First-principles data

MoOF4* + Zn* → MoOF3* + ZnF* on Mo(110)
functional: harmonic transition-state theory on r²SCAN+rVV10//rev-vdW-DF2
remark: the same calculation in rev-vdW-DF2 missed its lab check on barriers; only an estimate, as no saddle converged; further bonds break past the saddle
log10 k_fwd (s⁻¹ per site, unit coverages) at 200 °C: 10.8
log10 k_fwd (s⁻¹ per site, unit coverages) at 300 °C: 11.4
log10 k_fwd (s⁻¹ per site, unit coverages) at 400 °C: 11.8
log10 of the backward rate constant in site⁻¹ s⁻¹ at 300 °C and unit coverages: 8.9

surface decomposition of CNH2* to CNH* + H* on the Si termination of TiSi2(111) in the C54 phase
functional: harmonic transition-state theory on optB88-vdW//rev-vdW-DF2
remark: the same calculation in rev-vdW-DF2 missed its lab check on barriers
log10 k_fwd (s⁻¹) at 200 °C: 4.1
log10 k_fwd (s⁻¹) at 300 °C: 5.6
log10 k_fwd (s⁻¹) at 400 °C: 6.7

CH2NH* → CH2N* + H* on Ir(111)
functional: harmonic transition-state theory on r²SCAN+rVV10//rev-vdW-DF2
remark: the same calculation in rev-vdW-DF2 missed its lab check on barriers
log10 k_fwd (s⁻¹) at 200 °C: 2.0
log10 k_fwd (s⁻¹) at 300 °C: 4.1
log10 k_fwd (s⁻¹) at 400 °C: 5.5
log10 of the backward rate constant in site⁻¹ s⁻¹ at 300 °C and unit coverages: 1.8
log10 of the reaction probability per gas-surface collision at 300 °C: 0.0

amidine formation on Ru(0001) via Me-amd(ad) + CH3CH2OH(ad) → HMe-amd(ad) + CH3CH2O(ad), HMe-amd: N,N'-dimethylacetamidine, Me-amd: N,N'-dimethylacetamidinate
functional: harmonic transition-state theory on rev-vdW-DF2
remark: this method missed its lab check on barriers
log10 k_fwd (s⁻¹ per site, unit coverages) at 200 °C: 10.2
log10 k_fwd (s⁻¹ per site, unit coverages) at 300 °C: 10.4
log10 k_fwd (s⁻¹ per site, unit coverages) at 400 °C: 10.6
log10 of the backward rate constant in site⁻¹ s⁻¹ at 300 °C and unit coverages: 8.9

Al(CH2CHCH2)(C2H5)(ads) → Al(C2H5)(ads) + CH2CHCH2(ads) on mixed-terminated (Al/Rh) RhAl(110)
functional: harmonic transition-state theory on rev-vdW-DF2
remark: this method missed its lab check on barriers; a bond is so stretched that an adsorbate may be little more than its pieces
log10 k_fwd (s⁻¹) at 200 °C: 10.7
log10 k_fwd (s⁻¹) at 300 °C: 11.0
log10 k_fwd (s⁻¹) at 400 °C: 11.3

dissociation of adsorbed CH3C(CH2)CH3 into adsorbed CH3C(CH2)CH2 and H on the N/Ti-terminated TiN(100) surface
functional: harmonic transition-state theory on rev-vdW-DF2
remark: this method missed its lab check on barriers
log10 k_fwd (s⁻¹) at 200 °C: 1.0
log10 k_fwd (s⁻¹) at 300 °C: 2.9
log10 k_fwd (s⁻¹) at 400 °C: 4.2
log10 of the backward rate constant in site⁻¹ s⁻¹ at 300 °C and unit coverages: 6.5
log10 of the reaction probability per gas-surface collision at 300 °C: -8.3

the reaction Al(CH3)Br2* → Al(CH3)Br* + Br* on Al-terminated Al3Ta(110)
functional: harmonic transition-state theory on optB88-vdW//rev-vdW-DF2
remark: the same calculation in rev-vdW-DF2 missed its lab check on barriers
log10 k_fwd (s⁻¹) at 200 °C: 8.2
log10 k_fwd (s⁻¹) at 300 °C: 9.0
log10 k_fwd (s⁻¹) at 400 °C: 9.5
log10 of the backward rate constant in site⁻¹ s⁻¹ at 300 °C and unit coverages: 11.8
log10 of the reaction probability per gas-surface collision at 300 °C: 0.0

reaction Ta(N(CH3)2)2N* → Ta(N(CH3)2)N* + N(CH3)2* on N-terminated ε-TaN(10-11)
functional: harmonic transition-state theory on r²SCAN+rVV10//rev-vdW-DF2
remark: the same calculation in rev-vdW-DF2 missed its lab check on barriers
log10 k_fwd (s⁻¹) at 200 °C: 1.2
log10 k_fwd (s⁻¹) at 300 °C: 3.3
log10 k_fwd (s⁻¹) at 400 °C: 4.7
log10 of the backward rate constant in site⁻¹ s⁻¹ at 300 °C and unit coverages: 6.2

dissociation of adsorbed CH3CH(CH2)CH2 into adsorbed CH3C(CH2)CH2 and H on the Al/Ir-terminated IrAl(110) surface
functional: harmonic transition-state theory on RPBE//rev-vdW-DF2
log10 k_fwd (s⁻¹) at 200 °C: 3.6
log10 k_fwd (s⁻¹) at 300 °C: 5.1
log10 k_fwd (s⁻¹) at 400 °C: 6.1
log10 of the backward rate constant in site⁻¹ s⁻¹ at 300 °C and unit coverages: 0.1

reaction Hf(N(CH3)2)2(NH3)* → Hf(N(CH3)2)(NH3)* + N(CH3)2* on Hf/N-terminated HfN(100)
functional: harmonic transition-state theory on r²SCAN+rVV10//rev-vdW-DF2
remark: the same calculation in rev-vdW-DF2 missed its lab check on barriers; the program warned about an electronic state
log10 k_fwd (s⁻¹) at 200 °C: -2.4
log10 k_fwd (s⁻¹) at 300 °C: 0.3
log10 k_fwd (s⁻¹) at 400 °C: 2.2

SiI* + H* → HI* + Si* on tetragonal MoSi2 (112), Si-terminated surface
functional: harmonic transition-state theory on optB88-vdW//rev-vdW-DF2
remark: the same calculation in rev-vdW-DF2 missed its lab check on barriers; the surface itself rearranges; only an estimate, as no saddle converged
log10 k_fwd (s⁻¹ per site, unit coverages) at 200 °C: -0.1
log10 k_fwd (s⁻¹ per site, unit coverages) at 300 °C: 2.1
log10 k_fwd (s⁻¹ per site, unit coverages) at 400 °C: 3.8

reaction Rh(cod)* + O* → Rh* + cyclo[CH(O)CH2CH2CHCHCH2CH2CH]* on Rh(211), cod: 1,5-cyclooctadiene
functional: harmonic transition-state theory on RPBE//rev-vdW-DF2
remark: the saddle has no imaginary mode on a rigid slab; the saddle is only one stage's, and another may be higher; DFT didn't follow the whole path
log10 k_fwd (s⁻¹ per site, unit coverages) at 200 °C: -20.4
log10 k_fwd (s⁻¹ per site, unit coverages) at 300 °C: -15.0
log10 k_fwd (s⁻¹ per site, unit coverages) at 400 °C: -11.1
log10 of the backward rate constant in site⁻¹ s⁻¹ at 300 °C and unit coverages: -3.4